Simulation summary

formula	symmetry	functional	result	experiment
cubic Pd₂TiLi	Fm3̄m	DFT-PBEsol	density 7.90 g/cc; DOS at the Fermi level 0.87 per eV per atom	-
famatinite-type Ga₃InP₄	I4̄2m	DFT-r2SCAN	density 4.32 g/cc; signed distance to the hull of all other phases (positive above) 15 meV atom⁻¹; crystal binding energy relative to isolated atoms 3.53 eV/atom	-
orthorhombic Cr₂S₂ICl	Pmm2	r2SCAN+rVV10	density 4.01 g/cc; signed distance to the hull of all other phases (positive above) 16 meV atom⁻¹; crystal binding energy relative to isolated atoms 3.81 eV/atom	-
hexagonal AuSiP	P6₃mc	optB86b-vdW	density 6.98 g/cc; signed distance to the hull of all other phases (positive above) -77 meV atom⁻¹	-
CdI2-type MgI₂	P3̄m1	optB86b-vdW	density 4.50 g/cc; signed distance to the hull of all other phases (positive above) -604 meV atom⁻¹	density = 4.43 g/cm³ (observed density)
Li2Sb	P-62c	DFT-r2SCAN	density 3.78 g/cc; signed distance to the hull of all other phases (positive above) -7 meV atom⁻¹; crystal binding energy relative to isolated atoms 2.56 eV/atom; DOS at the Fermi level 0.17 per eV per atom	density = 3.79 g/cm³ (Mg2Ga type, directly measured density)
Hf3Nb2Ge3C	P63/mcm	r2SCAN+rVV10	density 10.95 g/cc; signed distance to the hull of all other phases (positive above) -61 meV atom⁻¹; crystal binding energy relative to isolated atoms 6.83 eV/atom; DOS at the Fermi level 0.13 per eV per atom	-
cubic Ga₂PtNa	Fm3̄m	DFT-r2SCAN	density 9.39 g/cc; signed distance to the hull of all other phases (positive above) 134 meV atom⁻¹; crystal binding energy relative to isolated atoms 3.50 eV/atom; DOS at the Fermi level 0.25 per eV per atom	-
Pt2HgZn	P4/mmm	DFT-PBE	density 16.69 g/cc; signed distance to the hull of all other phases (positive above) 62 meV atom⁻¹; crystal binding energy relative to isolated atoms 3.36 eV/atom; DOS at the Fermi level 0.26 per eV per atom	-
tetragonal Cu₆CsP₂	P4/mmm	DFT-PBE	density 5.76 g/cc; signed distance to the hull of all other phases (positive above) 10 meV atom⁻¹; crystal binding energy relative to isolated atoms 3.35 eV/atom; DOS at the Fermi level 0.36 per eV per atom	-
monoclinic Si₂P₄O₃F₂	P2₁	r2SCAN+rVV10	density 2.25 g/cc; crystal binding energy relative to isolated atoms 5.09 eV/atom	-
rhombohedral Li₂BC	R3m	DFT-PBE	density 1.52 g/cc; signed distance to the hull of all other phases (positive above) 2 meV atom⁻¹; crystal binding energy relative to isolated atoms 4.62 eV/atom; DOS at the Fermi level 0.15 per eV per atom	-
DyHS	P-6m2	DFT-r2SCAN	density 7.19 g/cc; signed distance to the hull of all other phases (positive above) -89 meV atom⁻¹	-
rhombohedral MoCr₃Li₄O₈	R3̄m	r2SCAN+U	density 4.64 g/cc; signed distance to the hull of all other phases (positive above) 15 meV atom⁻¹	-
tetragonal OsV₂Si₂	P4/mbm	DFT-r2SCAN	density 8.98 g/cc; signed distance to the hull of all other phases (positive above) 138 meV atom⁻¹; crystal binding energy relative to isolated atoms 5.79 eV/atom; DOS at the Fermi level 0.68 per eV per atom	-
B2P2O7F2	P21212	DFT-r2SCAN	density 2.27 g/cc; crystal binding energy relative to isolated atoms 5.64 eV/atom	-
hexagonal NiLaAs	P6₃/mmc	DFT-PBEsol	density 7.59 g/cc; DOS at the Fermi level 0.42 per eV per atom	-
CrB-type PtHf	-	DFT-r2SCAN	density 16.63 g/cc; signed distance to the hull of all other phases (positive above) -158 meV atom⁻¹; crystal binding energy relative to isolated atoms 7.24 eV/atom; DOS at the Fermi level 0.40 per eV per atom	-
orthorhombic NiSc	Cmcm	DFT-r2SCAN	density 5.45 g/cc; signed distance to the hull of all other phases (positive above) 22 meV atom⁻¹; crystal binding energy relative to isolated atoms 4.78 eV/atom; DOS at the Fermi level 0.70 per eV per atom	-
orthorhombic AuBrCl₂	C222₁	rev-vdW-DF2	density 5.21 g/cc	-
LiZrCd2	Fm-3m	DFT-r2SCAN	density 6.74 g/cc; signed distance to the hull of all other phases (positive above) 104 meV atom⁻¹; crystal binding energy relative to isolated atoms 2.45 eV/atom; DOS at the Fermi level 0.49 per eV per atom	-
hexagonal Zn₃Ca	P6₃/mmc	DFT-PBE	density 4.83 g/cc; signed distance to the hull of all other phases (positive above) 65 meV atom⁻¹; crystal binding energy relative to isolated atoms 1.51 eV/atom; DOS at the Fermi level 0.45 per eV per atom	-
tetragonal Au₂NaKH₆	P4/nmm	DFT-r2SCAN	density 5.94 g/cc; signed distance to the hull of all other phases (positive above) 32 meV atom⁻¹; crystal binding energy relative to isolated atoms 2.46 eV/atom	-
tetragonal Bi₃YLa₂Te₂	I4/mmm	DFT-r2SCAN	density 7.83 g/cc; signed distance to the hull of all other phases (positive above) 26 meV atom⁻¹; crystal binding energy relative to isolated atoms 4.24 eV/atom; DOS at the Fermi level 0.22 per eV per atom	-